[r2SCAN] wurtzite GaN in P63mc, Al on Ga's site next to a vacancy of Ga, charge -3: atoms-in-molecules (AIM) charge of one nitrogen atom 1.2 Å from the defect's center = -1.82 e, N Bader charge (mean of 2 atoms, 2.5 Å from defect centre) = -1.81 e, N Bader charge (mean of 2 atoms, 2.7 Å from defect centre) = -1.58 e, Ga Bader charge (mean of 4 atoms, 2.7 Å from defect centre) = 1.61 e, atoms-in-molecules (AIM) charge of one nitrogen atom 3.4 Å from the defect's center = -1.79 e, Ga Bader charge (mean of 2 atoms, 3.5 Å from defect centre) = 1.61 e
[r²SCAN+rVV10] short-circuited SrNbO3/PbTiO3/SrNbO3 (001) capacitor with a tetragonal P4mm film and SrO-terminated electrodes, 17 cation-containing layers, TiO2 facing the electrodes, cubic SrNbO3 perovskite strained into registry with the film, atomically abrupt, monodomain (remark: not checked against measurements; carriers spilled into the film in r2SCAN+rVV10, so barriers and fields reflect a pinned band edge, not the interface): zero-field out-of-plane polarisation of the structure at the centre of the film = 75.7 μC/cm2
[rev-vdW-DF2] an adatom of Pd on free-standing monolayer h-BN (remark: not checked against measurements): binding energy of the free neutral atom to the sheet (positive if bound) = 1.13 eV
[r2SCAN] amorphous In-Ga oxide (In:Ga = 1:5), O atom (neighbours Ga at 1.89 Å (which has 4 O), Ga at 2.02 Å (4 O), Ga at 2.10 Å (6 O), In at 2.26 Å (5 O); 2.62 Å from the defect) at an O vacancy (charge +1; the missing O was bonded to 1 In and 2 Ga; nearest metals Ga at 1.9 Å, In at 2.2 Å, Ga at 2.4 Å, Ga at 3.4 Å and Ga at 3.7 Å) (remark: not checked against measurements; a learned potential made the glass; this form is never the stable one in HSE06): ¹⁷O isotropic hyperfine coupling constant = -109 MHz, oxygen-17 principal hyperfine parameter A of smallest magnitude = -93.0 MHz, ¹⁷O hyperfine tensor eigenvalue of second-largest magnitude = -94.0 MHz, principal ¹⁷O hyperfine coupling constant of largest magnitude = -139 MHz